Computed values

compound; functional; remark; result
cubic CdSe(110)/half-Heusler ZrCoBi(110) junction; r²SCAN+rVV10 with HSE06 band edges; -; "barrier height for holes going from the film to the substrate -1.19 eV; barrier height for electrons going from the substrate to the film -1.10 eV"
Fm-3m CaTe(100) on I-42m Cu2HgSiTe4(001); r²SCAN+rVV10 with HSE06 band edges; -; "barrier height for holes going from the film to the substrate -0.39 eV; barrier height for electrons going from the substrate to the film 0.94 eV"
a-Tm₀.₆Al₀.₄O₁.₅/GaN; r2SCAN; a learned potential made the glass; "mass density of the insulator 6.974 g/cm3; electronic contribution to the insulator's dielectric constant 3.360"
B32 LiGa(111)/MoSi2-type OsAl₂(001) interface; r²SCAN+rVV10; this method failed a lab check: work of separation; work of separation 1.82 J/m^2
tetragonal Ta₄N₅(100)/monoclinic Zn₂V₂O₇(111) interface; r²SCAN+rVV10; -; "shortest interatomic distance across the interface 1.94 Å; dipole-induced potential shift at the interface -2.12 eV"
a-B₀.₈Dy₀.₂O₁.₅/4H-SiC; r2SCAN; a learned potential made the glass; "mass density of the insulator 3.266 g/cm3; electronic contribution to the insulator's dielectric constant 2.418"
rhombohedral Bi₄Se₃(0001)/orthorhombic SrCO₃(100) interface; r²SCAN+rVV10; -; "shortest interatomic distance across the interface 3.08 Å; dipole-induced potential shift at the interface 0.23 eV"
Pm-3m TiTc(111) on R-3 MgTiO3(0001); r²SCAN+rVV10 with HSE06 band edges; this method failed a lab check: a barrier's change between two metals on one substrate; "Schottky barrier height for electrons 0.83 eV; Schottky barrier height for holes 4.43 eV"
cubic Ge(100)/tetragonal AgLaOS(001) junction; r²SCAN+rVV10 with HSE06 band edges; -; "barrier height for holes going from the film to the substrate 1.23 eV; barrier height for electrons going from the substrate to the film -0.50 eV"
TiPt₃/6H-SiC(000-1) metal-semiconductor junction; r²SCAN with HSE06 band edges; this method failed its lab check; "Schottky barrier height for electrons 0.72 eV; Schottky barrier height for holes 2.19 eV"
Hg0.125Cd0.3125Mg0.5625S0.75Te0.25/InP on InP(110); HSE06 + spin-orbit coupling; this method failed a lab check: barrier for electrons; barrier height for electrons going from the first layer to the second layer -0.093 eV
NbSi₂/GaN(0001) metal-semiconductor junction; r2SCAN; -; interfacial energy γ 1.45 J/m^2